First-principles data

DFT-PBEsol gives the band of the symmetric Si-C stretch of CH3 bonded to Si (mixed with the symmetric Si-O stretch of O bonded to two Si; one mode per cell) at the reacting site before the step O-SiMe3* + SiH(NMe2)3 → O-SiH(NMe2)2* + SiMe3(NMe2) (earlier: SiMe3(NMe2) binds at O-H and loses NMe2 as HNMe2) on low-cristobalite SiO2(101) (single-silanol coverage: 4.9 nm⁻²) (supercell cross-section 1.6 nm²) a mean bond length ⟨r⟩ of the stretching bonds of 1.864 Å.